Simulation summary

- ordered CuIn₀.₅Ga₀.₅SeTe (#5), (100) surface plane, d_slab = 11.8 Å: hybrid DFT (HSE06) mean distance to the nearest neighbour 2.499 Å, distance between the film's outermost nuclei 12.00 Å, shortest distance between two atoms 2.356 Å
- Co₂Sr₃O₄Cl₂ (#139), (101) surface plane, d_slab = 11.4 Å: DFT (r2SCAN) mean distance to the nearest neighbour 2.277 Å, distance between the film's outermost nuclei 11.26 Å, shortest distance between two atoms 1.856 Å
- Cu₁₃Au₂ (#2), (100) surface plane, d_slab = 10.7 Å: DFT (r2SCAN) mean distance to the nearest neighbour 2.469 Å, distance between the film's outermost nuclei 10.03 Å, shortest distance between two atoms 2.409 Å
- Hf₆CN₅ (#12), (100) surface plane, d_slab = 13.5 Å: DFT (PBEsol) mean distance to the nearest neighbour 2.204 Å, distance between the film's outermost nuclei 11.40 Å, shortest distance between two atoms 2.097 Å
- WNbTa₄ (#123), (101) surface plane, d_slab = 9.3 Å: DFT (r2SCAN) mean distance to the nearest neighbour 2.730 Å, distance between the film's outermost nuclei 7.949 Å, shortest distance between two atoms 2.623 Å
- Ti₂PdGe₂ (#127), (100) surface plane, d_slab = 9.6 Å: DFT (r2SCAN) mean distance to the nearest neighbour 2.543 Å, distance between the film's outermost nuclei 8.543 Å, shortest distance between two atoms 2.446 Å
- Bi₂Ti₂Sr₂OF₂ (#139), (100) surface plane, d_slab = 6.1 Å: DFT (r2SCAN) mean distance to the nearest neighbour 2.349 Å, distance between the film's outermost nuclei 4.507 Å, shortest distance between two atoms 1.932 Å
- SrPtO3 (R-3), (11-20) surface, 8.3 Å film: DFT (r2SCAN) mean distance to the nearest neighbour 2.064 Å, distance between the film's outermost nuclei 7.468 Å, shortest distance between two atoms 1.869 Å
- Ta5W6Mo (Immm), (001) surface, 13.5 Å film: DFT (r2SCAN) mean distance to the nearest neighbour 2.737 Å, distance between the film's outermost nuclei 11.33 Å, shortest distance between two atoms 2.680 Å
- GaCu₂RuSc₄ (#166), (10-10) surface plane, d_slab = 5.3 Å: DFT (r2SCAN) mean distance to the nearest neighbour 2.619 Å, distance between the film's outermost nuclei 4.346 Å, shortest distance between two atoms 2.533 Å
- W₄Ta (#87), (100) surface plane, d_slab = 17.8 Å: DFT (r2SCAN) mean distance to the nearest neighbour 2.709 Å, distance between the film's outermost nuclei 16.64 Å, shortest distance between two atoms 2.594 Å
- ordered In₀.₂Ga₀.₈P (#160), (11-20) surface plane, d_slab = 5.9 Å: hybrid DFT (HSE06) mean distance to the nearest neighbour 2.359 Å, distance between the film's outermost nuclei 4.655 Å, shortest distance between two atoms 2.321 Å
- Ga2PSb, (010) film, about 7 Å thick ({11-20} on the underlying hexagonal axes), with Al for the outermost Ga: DFT (PBEsol) mean distance to the nearest neighbour 2.495 Å, height between the outermost atoms 5.840 Å, distance from a replaced site to the nearest atom of the rest of the film 2.415 Å
- InAlAsSb (Pmn21), (110) surface, 7.5 Å film: hybrid DFT (HSE06) mean distance to the nearest neighbour 2.527 Å, distance between the film's outermost nuclei 5.737 Å, shortest distance between two atoms 2.423 Å
- TaHfSi (#139), (001) surface plane, d_slab = 14.5 Å: DFT (r2SCAN) mean distance to the nearest neighbour 2.726 Å, distance between the film's outermost nuclei 11.96 Å, shortest distance between two atoms 2.704 Å
- Co2Pd (P-62m), (10-10) surface, 3.9 Å film: DFT (PBEsol) mean distance to the nearest neighbour 2.372 Å, distance between the film's outermost nuclei 2.674 Å, shortest distance between two atoms 2.165 Å
- SnRh₅ (#12), (010) surface plane, d_slab = 5.8 Å: DFT (r2SCAN) mean distance to the nearest neighbour 2.665 Å, distance between the film's outermost nuclei 4.303 Å, shortest distance between two atoms 2.640 Å
- Cr₂FeSe₄ (#12), (110) surface plane, d_slab = 13.6 Å: DFT (PBEsol) mean distance to the nearest neighbour 2.389 Å, distance between the film's outermost nuclei 12.61 Å, shortest distance between two atoms 2.336 Å
- Pb₄GeTe₅ (#79), (110) surface plane, d_slab = 14.2 Å: hybrid DFT (HSE06) mean distance to the nearest neighbour 2.978 Å, distance between the film's outermost nuclei 12.56 Å, shortest distance between two atoms 2.774 Å
- ZnCoIr₂ (#119), (100) surface plane, d_slab = 9.2 Å: DFT (r2SCAN) mean distance to the nearest neighbour 2.564 Å, distance between the film's outermost nuclei 7.692 Å, shortest distance between two atoms 2.512 Å
- Tl₃Cs₂Cl₅ (#12), (100) surface plane, d_slab = 20.0 Å: hybrid DFT (HSE06) mean distance to the nearest neighbour 3.160 Å, distance between the film's outermost nuclei 18.79 Å, shortest distance between two atoms 2.933 Å
- CdPdCa (#62), (010) surface plane, d_slab = 8.6 Å: DFT (r2SCAN) mean distance to the nearest neighbour 2.805 Å, distance between the film's outermost nuclei 6.569 Å, shortest distance between two atoms 2.724 Å
- Au₂TlRbI₄ (#23), (010) surface plane, d_slab = 12.8 Å: DFT (r2SCAN) mean distance to the nearest neighbour 2.845 Å, distance between the film's outermost nuclei 12.11 Å, shortest distance between two atoms 2.574 Å
- PtIr₅Sc₆ (#65), (010) surface plane, d_slab = 13.3 Å: DFT (r2SCAN) mean distance to the nearest neighbour 2.745 Å, distance between the film's outermost nuclei 11.41 Å, shortest distance between two atoms 2.651 Å
- Cu6InSn (P-6m2), (11-20) surface, 5.4 Å film: DFT (r2SCAN) mean distance to the nearest neighbour 2.453 Å, distance between the film's outermost nuclei 4.167 Å, shortest distance between two atoms 2.404 Å
- IrNaRb₂Br₆ (#164), (10-10) surface plane, d_slab = 6.4 Å: hybrid DFT (HSE06) mean distance to the nearest neighbour 2.742 Å, distance between the film's outermost nuclei 4.073 Å, shortest distance between two atoms 2.508 Å
- TaWVC₃ (#156), (11-20) surface plane, d_slab = 9.2 Å: DFT (r2SCAN) mean distance to the nearest neighbour 2.054 Å, distance between the film's outermost nuclei 7.814 Å, shortest distance between two atoms 1.915 Å
- AuPdV (#107), (110) surface plane, d_slab = 3.9 Å: DFT (PBEsol) mean distance to the nearest neighbour 2.553 Å, distance between the film's outermost nuclei 2.059 Å, shortest distance between two atoms 2.492 Å
- LaS₂ (#62), (100) surface plane, d_slab = 12.1 Å: hybrid DFT (HSE06) mean distance to the nearest neighbour 2.526 Å, distance between the film's outermost nuclei 10.33 Å, shortest distance between two atoms 2.073 Å
- Fe₄YAs₂ (#136), (100) surface plane, d_slab = 7.1 Å: DFT (PBEsol) mean distance to the nearest neighbour 2.387 Å, distance between the film's outermost nuclei 6.827 Å, shortest distance between two atoms 2.265 Å
- PdNiF2 (R-3m), (11-20) surface, 4.3 Å film: DFT (PBEsol) mean distance to the nearest neighbour 2.017 Å, distance between the film's outermost nuclei 2.778 Å, shortest distance between two atoms 1.870 Å
- Ag₂SrLi₂P₂ (#166), (10-11) surface plane, d_slab = 3.7 Å: DFT (r2SCAN) mean distance to the nearest neighbour 2.472 Å, distance between the film's outermost nuclei 4.077 Å, shortest distance between two atoms 2.318 Å